Calculated properties

| formula | space group | case | method | remark | result | measured |
|---|---|---|---|---|---|---|
| Na2ThSb2 | P-3m1 | - | HISS | - | theoretical lowest direct band-gap energy E_dir 1.728 eV; harmonic mean of the directional hole effective masses 0.309 m0 | - |
| SnSiO4 | P312 | +3% biaxial strain in the (0001) plane | HSE06 | - | theoretical lowest direct band-gap energy E_dir 3.843 eV | - |
| Ni4Pd2FeMn | P4/mmm | - | LDA | - | electronic density of states near the Fermi level (within about 0.2 eV) 0.757 states/eV per atom; spin polarization around the Fermi energy -35.59 %; maximum local spin moment 3.302 μ_B | - |
| ErScP2O8 | I-4m2 | - | PBEsol | doubtful: the run may have ended in a false, metastable or unconverged electronic or spin state | enthalpy of formation -2.99 eV per atom | - |
| Cd5OTe4 | I-4m2 | at 1.5 GPa | r²SCAN | - | (V − V0)/V0 -2.898 % | - |
| Co6PtMn5 | Cmmm | - | r²SCAN | - | maximum local spin moment 3.425 μ_B | - |
| AlV2TiC2 | P6_3/mmc | - | PBEsol | - | B0 200 GPa | - |
| GeS2 | I-42d | +2% biaxial strain in the (100) plane, other dimensions held | MS0 | doubtful | harmonic mean of the directional hole effective masses 1.582 m0 | - |
| ScHfTaO6 | P-31c | -2.25% biaxial strain in the (0001) plane, other dimensions held | SCAN | - | theoretical energy band gap 4.11 eV | - |
| MnHf2Se3S3 | Cm | - | rVV10 | - | calculated density 5.984 g/cc; ⟨dNN⟩ 2.517 Å; a 13.60 Å; b-axis lattice constant 3.657 Å; lattice constant c 8.652 Å; conventional unit-cell parameter β 106.0 degrees | - |
| Au3Mn2 | I4/mmm | +3% biaxial strain in the (001) plane, other dimensions held | rSCAN | - | electronic density of states near the Fermi level (within about 0.2 eV) 0.387 states/eV per atom; spin polarization around the Fermi energy -23.62 %; maximum local spin moment 4.204 μ_B | - |
| Hg4ZnSe2Te3 | I-4m2 | -1% biaxial strain in the (001) plane | Stillinger-Weber (force field) | - | strain energy 1.085 meV/atom; avg. in-plane stress (+ = tension) -0.568 GPa | - |
| Cu3Pd4Pt | Pmmm | on the lattice of PtAu4Cu3 | vdW-DF-cx | - | electronic density of states near the Fermi level (within about 0.2 eV) 0.951 states/eV per atom | - |
| Sr3PtIn3Sn2 | P-62m | - | LDA | doubtful: it includes the strain energy of another functional's geometry | enthalpy of formation -0.69 eV per atom | - |
| AlInB2P4 | I-42m | - | WC | - | harmonic mean of the directional hole effective masses 0.275 m0 | - |
| Rh4TiHf3Si4 | P-1 | - | PBEsol | - | theoretical energy band gap 0.00 eV | - |
| GeHf5N8 | F-43m | - | PBEsol | doubtful | harmonic mean of the directional hole effective masses 0.642 m0 | - |
| CrBaF6 | R-3m | no spin | SOGGA | doubtful: it includes the strain energy of another functional's geometry | ΔE vs. ferromagnetic start 933.0 meV per Cr atom | - |
| SiSe2 | Ibam | at 6 GPa | HSE06+D3 | - | theoretical energy band gap 2.06 eV | SiSe2 (phase not stated) at ambient pressure: band gap = 2.4 eV |
| monoclinic Nb6C5 | - | - | HSE06 | - | enthalpy of formation -0.78 eV per atom | - |
| V2O5 | P-1 | - | GLLB-SC | - | harmonic mean of the directional hole effective masses 3.322 m0 | - |
| Zn2AuBaSi | I4mm | - | MACE-MPA-0 (machine-learned potential) | - | lowest zone-center optical phonon frequency (negative if imaginary) 71.22 cm-1 | - |
| FeNb6Sb2 | P-62m | - | r²SCAN | - | calculated density 8.710 g/cc; ⟨dNN⟩ 2.689 Å; a 7.374 Å; lattice constant c 3.469 Å; average distance from the Nb site to the atoms in its nearest-neighbour shell 2.994 Å | - |
| PtTaSi | Pnma | -0.75% biaxial strain in the (001) plane | r²SCAN | - | longest Pt bond length in the first coordination shell 2.469 Å; εzz (z normal to the (001) plane) 0.795 % | - |